r²SCAN predicts that MgZn3SeTe3 (Pmm2) has a ΔH_f of -0.8 eV atom⁻¹.
SevenNet-0 (machine-learned potential) gives trigonal AgMnSe2 (P-3m1) a ΔH_f of -0.2 eV atom⁻¹.
SOGGA predicts that tetragonal Hf6TiMnPd4 (I4mm) (remark: not the ground state; doubtful: it includes the strain energy of another functional's geometry) has a ΔH_f of -0.4 eV atom⁻¹.
r2SCAN-L predicts that orthorhombic MgNi6AsP3 (Amm2) (remark: doubtful: it includes the strain energy of another functional's geometry) has a ΔH_f of -0.4 eV atom⁻¹.
HSE gives Y2Ir3Ga (P63/mmc) (remark: doubtful: it includes the strain energy of another functional's geometry) a ΔH_f of -0.9 eV atom⁻¹.
TPSS predicts that Ni3Ag5Au4In4 (P-43m) (remark: doubtful: it includes the strain energy of another functional's geometry) has a ΔH_f of 0.0 eV atom⁻¹.
GGA-PBEsol predicts that hexagonal TaIrCo (P63/mmc) has a ΔH_f of -0.5 eV atom⁻¹.
RPA@PBEsol gives orthorhombic Fe3Ni3Pd2 (Cmmm) (remark: doubtful: it includes the strain energy of another functional's geometry) a ΔH_f of -0.1 eV atom⁻¹.
optB86b-vdW predicts that Hf2S3Se (P-3m1) (remark: doubtful: it includes the strain energy of another functional's geometry) has a ΔH_f of -1.6 eV atom⁻¹.
HSE gives YLu3W4N12 (C2) a ΔH_f of -1.0 eV atom⁻¹.
optPBE-vdW gives Ti8Ni2CuAg (I4/mmm) a ΔH_f of -0.2 eV atom⁻¹.
TM gives Au3Cu2 (Immm) (remark: doubtful: it includes the strain energy of another functional's geometry) a ΔH_f of 0.0 eV atom⁻¹.
PET-OMat-S+D3(BJ) (machine-learned potential) gives monoclinic ZnHgIn8Sb8Se2 (Cm) a ΔH_f of -0.1 eV atom⁻¹.
PET-OMAD-S (machine-learned potential) predicts that tetragonal Ti3WRu2 (P4/mmm) has a ΔH_f of -0.5 eV atom⁻¹.
HSE gives orthorhombic ordered BaS0.2Se0.8 (Immm) a ΔH_f of -2.3 eV atom⁻¹.
r²SCAN gives TaMn3Ni12 (P4/mmm) (remark: doubtful: it includes the strain energy of another functional's geometry) a ΔH_f of -0.2 eV atom⁻¹.